Simulation summary

We ran HSE on K2CoBr2F2 (C2/m) and found that its highest Co on-site moment magnitude within atom-centered spheres is 2.53 Bohr magnetons.
We ran HSE on Cs2MnO4 (Pnma) and found that its highest Mn on-site moment magnitude within atom-centered spheres is 0.82 Bohr magnetons.
We ran HSE on Ba1 F6 Ni1 Pb1 (P3) and found that its highest Ni on-site moment magnitude within atom-centered spheres is 1.75 Bohr magnetons.
We ran HSE on Ca1 Co3 Fe5 O24 Sr7 (Cm) and found that its highest Fe on-site moment magnitude within atom-centered spheres is 3.51 Bohr magnetons, its highest Co on-site moment magnitude within atom-centered spheres is 2.66 Bohr magnetons and its highest O on-site moment magnitude within atom-centered spheres is 0.21 Bohr magnetons.